DFT results

Compound; Space group; Case; Theory; Remark; Result
ordered SnS1.5Se0.25Te0.25; Cm; -; RS-DDH; -; "calculated maximum gap around the Fermi energy 1.075 eV; calculated energy gap between occupied and unoccupied states 1.075 eV"
TiNbSi4; C2/m; (100) surface, 20.4 Å film; r2SCAN+SOC; doubtful: it includes the strain energy of another functional's geometry; surface energy per unit area 1.64 J m-2
Cu3Ag2; P4_2/m; neutral Ag-on-Cu antisite (next to 6 Ag and 6 Cu), Ag-rich limit, 30-atom supercell; hybrid DFT (HSE06); doubtful: it includes the strain energy of another functional's geometry; formation enthalpy 0.38 eV
Sn2Se3; R-3m; atomically thin sheet, 2-layer; DFT (r2SCAN); -; workfunction 5.03 eV
Mg2Au3Bi; P4/mmm; (110) surface, 9.4 Å film; DFT (r2SCAN); -; "average nearest-neighbor distance ⟨dNN⟩ 2.812 angstrom; film thickness (nucleus to nucleus) 7.188 angstrom; minimum interatomic distance 2.728 angstrom"
L12 Fe3Ge; -; Zn-on-Ge substitution, doped with 25% zinc; hybrid DFT (HSE06); -; "mean density of states in a window of roughly ±0.4 eV centred on EF 0.389 states/eV per atom; spin polarization near the Fermi level -32.67 %; net spin magnetic moment per cell 32.54 μ_B; highest spin magnetic moment among all atomic sites 2.912 μ_B"
CuRhScSi2; I-4m2; neutral Si-on-Cu antisite, 25 atoms per supercell; DFT (r2SCAN); -; "mean outward relaxation of the nearest neighbours around the defect 0.086 angstrom; largest host-atom relaxation distance 0.095 angstrom"
V6RhPd; Pm-3; neutral C interstitial, 32-atom cell, from the pure elements; DFT (PBEsol); doubtful: two programs disagree under PBEsol; formation enthalpy 1.19 eV
In3Hf2Mg; Cmmm; (100) surface, 8.3 Å thick; DFT (r2SCAN); -; workfunction 4.14 eV
MnPdCu4; F-43m; Mg substituting for Mn, 1 in 4; DFT (PBEsol); -; "mean density of states in a window of roughly ±0.4 eV centred on EF 0.453 states/eV per atom; spin polarization near the Fermi level -15.06 %; net spin magnetic moment per cell 12.8 μ_B; highest spin magnetic moment among all atomic sites 3.982 μ_B"
PdPt4Fe; P4/mmm; (110) surface, 3.9 Å thick; hybrid DFT (HSE06); doubtful: it includes the strain energy of another functional's geometry; surface energy per unit area 2.02 J m-2
ZnPd5Hf; P4/mmm; neutral vacancy on the Pd sublattice (12-fold site), 28 atoms per supercell; DFT (r2SCAN); -; "mean outward relaxation of the nearest neighbours around the defect -0.035 angstrom; largest host-atom relaxation distance 0.056 angstrom"